At the r2SCAN meta-GGA level, tetragonal ordered Hf0.75Ti0.25O2 (I-42m, no. 121) shows a total magnetic moment per atom of 0.00 μB per atom.

According to HSE06+D3, monoclinic MgZn3(SeH)Se3Cl (P2_1/m, no. 11) has a calculated energy gap of 3.02 eV.

According to r2SCAN meta-GGA, tetragonal CdGaAlGeP4 (I-4, no. 82) has a volumetric mass density of 3.94 g/cm^3, a decomposition energy (negative if stable) of 34 meV atom⁻¹ and an E_coh of 3.48 eV per atom.

According to r2SCAN meta-GGA, orthorhombic La2AcNi6B6C3 (Fmmm, no. 69) has a shear modulus of elasticity of 70 GPa and a modulus of elasticity of 184 GPa.

At the the study of a defect (r²SCAN, against HSE06's band edges) level, interstitial K in calcite-type AlBO3 (R-3c) shows an E_f(defect) at EF = (EV + EC)/2 for the most favorable chemical potentials of 10.76 eV.

At the r2SCAN meta-GGA level, rhombohedral LiRhPd3Zn3 (R-3m, no. 166) shows a bulk elastic modulus of 152 GPa.

At the r2SCAN meta-GGA level, the (0001) surface of ilmenite-type CaPbO3 (R-3) shows a surface energy γ of 0.95 J m⁻².

According to r2SCAN meta-GGA, K5Ba3Bi4Hf4O24 (P-42m) has a volumetric mass density of 7.29 g/cm^3, a decomposition energy (negative if stable) of 13 meV atom⁻¹, an E_coh of 5.18 eV per atom and a density of states at the Fermi level of 0.36 per eV per atom.

According to r2SCAN meta-GGA, hexagonal Nb2SiC (P6_3/mmc, no. 194) has a volumetric mass density of 6.74 g/cm^3, an E_coh of 6.90 eV per atom and a density of states at the Fermi level of 0.301 per eV per atom.

According to r2SCAN meta-GGA, rhombohedral Sc6B8NF (R3m, no. 160) has a total magnetic moment per atom of 0.00 μB per atom.

According to r2SCAN meta-GGA, NaLaRuH6 (F-43m) has a calculated energy gap of 2.63 eV.

According to r2SCAN meta-GGA, Ni9Zn2Ga6Al (R-3) has an average volume per atom of 11.8 A^3/atom.

At the r2SCAN meta-GGA level, tetragonal SrCu2Al2 (103) (I4/mmm, no. 139) shows a work function φ of 3.51 eV.

At the HSE06 hybrid DFT level, trigonal RbCa2AsBr2 (P-3m1, no. 164) shows a calculated energy gap of 2.00 eV.

According to r²SCAN+rVV10, the (210) surface of RbSiF5 (P212121) has a surface energy γ of 0.26 J m⁻².

According to r2SCAN meta-GGA, trigonal Ni3Pt8Cu (P-3m1, no. 164) has a shear modulus of elasticity of 89 GPa and a modulus of elasticity of 238 GPa.

At the r²SCAN+U level, triclinic GeMo31O47N (P1, no. 1) shows a total magnetic moment per atom of 0.01 μB per atom.

At the HSE06 hybrid DFT level, orthorhombic Ba(N3)2 (Fddd, no. 70) shows a heat of formation of -0.11 eV per atom. In experiments on Ba(N3)2 (P21/m), the formation enthalpy is -22.2 kJ/mol (298 K).

At the r2SCAN meta-GGA level, VCo2B4 (Immm) shows a heat of formation of -0.51 eV per atom.

According to r2SCAN meta-GGA, trigonal Li2Ti2Ge2O9 (P-3c1, no. 165) (face: (0 0 1)) has an A({0001})/A_total from the Wulff construction of 50 %.

At the r2SCAN meta-GGA level, the (010) surface of CuSiAsS (Pmn21) shows a surface energy γ of 0.39 J m⁻².

At the r2SCAN meta-GGA level, hexagonal Sc2Mg3Pb3 (11-22) (P6_3/mcm, no. 193) shows a surface energy γ of 0.75 J m⁻².

At the HSE06 hybrid DFT level, MgO (Fm-3m) shows a calculated smallest valence-to-conduction band separation at the same k-point of 6.61 eV. In experiments on it, the band gap is 7.8 eV (magnesia).

According to r2SCAN meta-GGA, a neutral nitrogen vacancy in orthorhombic Al18AsN17 (Pmc2_1, no. 26) has a change in net spin moment caused by a single vacancy of 1 μB.

At the HSE06 hybrid DFT level, cubic LiF (Fm-3m, no. 225) shows a calculated smallest valence-to-conduction band separation at the same k-point of 11.67 eV. As measured, it has a band gap of 13.6 eV (NaCl structure).

According to r2SCAN meta-GGA, Nb8AsS (P4mm) has a bulk elastic modulus of 118 GPa.

According to HSE06 hybrid DFT, trigonal TlInTeO6 (P321, no. 150) has a calculated smallest valence-to-conduction band separation at the same k-point of 2.14 eV, a calculated band gap with SOC of 2.13 eV, a volumetric mass density of 7.84 g/cm^3 and a decomposition energy (negative if stable) of 15 meV atom⁻¹.

According to r2SCAN meta-GGA, IrO2 (I4/m) has a heat of formation of -0.80 eV per atom. Measurements on IrO2 (TiO2 type, P42/mnm) find a formation enthalpy of -57.7 kcal/mol (298 K).

According to HSE06 hybrid DFT, Li2CaMg2ON2 (R-3m) has a calculated energy gap of 3.33 eV.

At the r2SCAN meta-GGA level, orthorhombic Mg2Ti5C2N5 (Immm, no. 71) shows a total magnetic moment per atom of 0.00 μB per atom.

At the r2SCAN meta-GGA level, cubic Al32AsP31 (P-43m, no. 215) shows a bulk elastic modulus of 90 GPa.

At the r²SCAN+U level, triclinic AuGe7V16O48 (P1, no. 1) (remark: the magnetic order is undecided) shows a maximum magnetic moment on an individual atom of 0.87 μB, a saturation magnetisation μ_0M_s of 0.24 T and a FM stabilisation energy against the most favourable competing order of 0.0 meV per magnetic atom.